Calculated properties

PBEsol+U gives monoclinic SrGeV2O8 (C2/m, monoclinic) (remark: doubtful) an effective mass of electrons of 3.07 mₑ.

DFT-r2SCAN gives monoclinic BaSr2MgTe4 (P2/m, monoclinic) (remark: doubtful) an effective mass of electrons of 0.21 mₑ.

DFT-r2SCAN predicts that triclinic Ba2AlGa3O8 (P1, triclinic) has an effective mass of electrons of 0.41 mₑ.

DFT-PBEsol gives BeHg2Se3 (Cmc21) an effective mass of electrons of 0.04 mₑ.

DFT-PBEsol predicts that CsNO2 (C2) (remark: doubtful) has an effective mass of electrons of 3.91 mₑ.

DFT-PBEsol predicts that trigonal RaSr2Se3 (P-3m1, trigonal) has an effective mass of electrons of 0.39 mₑ.

DFT-HSE06 predicts that monoclinic ScLu2AlO6 (C2/m, monoclinic) has an effective mass of electrons of 0.53 mₑ.

DFT-PBEsol predicts that tetragonal SrHgF4 (P4/mmm, tetragonal) has an effective mass of electrons of 0.49 mₑ.

DFT-PBEsol predicts that Sn2OFI (Cmme) has an effective mass of electrons of 0.26 mₑ.

DFT-r2SCAN predicts that rhombohedral LaAsO3 (R3m, rhombohedral) has an effective mass of electrons of 1.03 mₑ.

r²SCAN+D3(BJ) predicts that cubic Sr2ScSbO6 (Fm-3m, cubic) has an effective mass of electrons of 0.57 mₑ.

DFT (LDA) predicts that monoclinic Al4PAsSb2 (Cm, monoclinic) has an effective mass of electrons of 0.14 mₑ.